First-principles data

Mg3PtAu2(110) (space group P4/mmm), 9.0 Å thick film by PBEsol -> surface energy 1.1 J/m²
Co2Pt3 (space group I4/mmm) by PBEsol -> formation energy -0.1 eV per atom
GaAs(100) (space group P4_2/mnm), 10.4 Å thick film by HSE06 -> surface energy 0.4 J/m² [measured: GaAs (F-43m): surface energy 0.76 J/m² ((110) face, fracture surface energy)]
MnIr5 (space group P2/m) by TASK -> net magnetic moment 0.6 μB per atom
Fr2MoOCl5 (space group I4mm), neutral native Mo interstitial (Mo_i), supercell size: 36 atoms by DD-r2SCANH (remark: doubtful) -> calculated widest gap near the Fermi level 1.679 eV, calculated gap between filled and empty levels 1.679 eV
MnFe9CoPt (space group P4mm), neutral Fe vacancy (V_Fe) (site 1 of 6), supercell size: 24 atoms by PBEsol+DMFT -> largest lasting moment of a d shell in the paramagnet 3.059 μB, largest instantaneous moment of a d shell 3.367 μB
La2Pd5P2 (space group P4/mmm), Se incorporated on the P sublattice (Se_P), substitution level 1/8 by HSE06 (remark: doubtful: this method may have relaxed the cell to another structure than the given one) -> substitution energy 0.5 eV
MnP-type NiSi by optB86b-vdW (remark: doubtful: it includes the strain energy of another functional's geometry) -> formation energy -0.5 eV per atom [measured: formation enthalpy -20.6 kcal/mol (298 K)]
GaSe, 2D sheet by PBEsol -> electron affinity 3.8 eV
NbPtSi (space group Pnma), Fe incorporated on the Pt sublattice (Fe_Pt), substitution level 1/8 by r²SCAN -> density of states within about 0.4 eV of the Fermi level 0.503 states/eV per atom
CdHgO2 (space group R-3m) by SOGGA -> formation energy -0.7 eV per atom
Pd3AgCu2 (space group P-3m1), neutral Pd-on-Ag antisite defect (Pd_Ag), 54-atom cell, chemical potentials of the pure elements by r²SCAN -> formation energy -0.1 eV
MgLaPdSi2 (space group I-4m2), (100) surface, 8.3 Å film by r²SCAN -> surface energy 1.5 J/m²
Ta2Si (space group I4/mcm), Pd incorporated on the Si sublattice (Pd_Si), substitution level 1/8 by r²SCAN -> density of states within about 0.4 eV of the Fermi level 0.556 states/eV per atom
YHOS(010) (space group P2_1/m), 3.9 Å thick film by HSE06 -> calculated band gap 4.2 eV
Hf2TiMo3N6 (space group P1), neutral N vacancy (V_N) (site 1 of 2), supercell size: 36 atoms by SOGGA11 -> density of states within about 0.4 eV of the Fermi level 0.359 states/eV per atom